Simulation summary

crystal & space group & method & result \\
\hline
GaNi₆Se₂ & I4mm, no. 107 & DFT-r2SCAN & ħω_p 2.37 eV; √⟨v_F²⟩ 2.34 ×10⁵ m/s; ρλ 22.7 ×10⁻¹⁶ Ω m²; smallest principal plasma frequency 1.85 eV; max. plasma freq. 2.60 eV; ρ0λ along the best axis 18.5 ×10⁻¹⁶ Ω m² \\
Zn₉Ni₆YCa₂ & P6/mmm, no. 191 & DFT-r2SCAN & ħω_p 4.20 eV; √⟨v_F²⟩ 4.40 ×10⁵ m/s; ρλ 13.6 ×10⁻¹⁶ Ω m²; smallest principal plasma frequency 3.23 eV; max. plasma freq. 5.65 eV; ρ0λ along the best axis 8.43 ×10⁻¹⁶ Ω m² \\
Ni5Pt2 & C2/m & DFT-r2SCAN & ħω_p 5.34 eV; √⟨v_F²⟩ 3.57 ×10⁵ m/s; ρλ 8.00 ×10⁻¹⁶ Ω m²; smallest principal plasma frequency 5.21 eV; max. plasma freq. 5.55 eV; ρ0λ along the best axis 7.73 ×10⁻¹⁶ Ω m² \\
Al₂NiMg & Pnma, no. 62 & DFT-r2SCAN & ħω_p 2.37 eV; √⟨v_F²⟩ 3.88 ×10⁵ m/s; ρλ 38.2 ×10⁻¹⁶ Ω m²; smallest principal plasma frequency 2.16 eV; max. plasma freq. 2.55 eV; ρ0λ along the best axis 35.3 ×10⁻¹⁶ Ω m² \\
CuIr₃Ce₂ & R3̄m, no. 166 & DFT-r2SCAN & ħω_p 2.40 eV; √⟨v_F²⟩ 1.91 ×10⁵ m/s; ρλ 18.4 ×10⁻¹⁶ Ω m²; smallest principal plasma frequency 2.37 eV; max. plasma freq. 2.41 eV; ρ0λ along the best axis 18.1 ×10⁻¹⁶ Ω m² \\
Au₂PuCsSb₂ & P3̄m1, no. 164 & r2SCAN+rVV10 & ħω_p 0.34 eV; √⟨v_F²⟩ 1.80 ×10⁵ m/s; ρλ 861 ×10⁻¹⁶ Ω m²; smallest principal plasma frequency 0.16 eV; max. plasma freq. 0.40 eV; ρ0λ along the best axis 634 ×10⁻¹⁶ Ω m² \\
Rh₄Mn₃Sc & Im3̄m, no. 229 & DFT-r2SCAN & ħω_p 4.90 eV; √⟨v_F²⟩ 4.52 ×10⁵ m/s; ρλ 10.3 ×10⁻¹⁶ Ω m²; current spin polarization 6 % \\
ZnIr₂CaSi & P4/nmm, no. 129 & DFT-r2SCAN & ħω_p 3.43 eV; √⟨v_F²⟩ 5.85 ×10⁵ m/s; ρλ 25.1 ×10⁻¹⁶ Ω m²; smallest principal plasma frequency 3.35 eV; max. plasma freq. 3.46 eV; ρ0λ along the best axis 24.2 ×10⁻¹⁶ Ω m² \\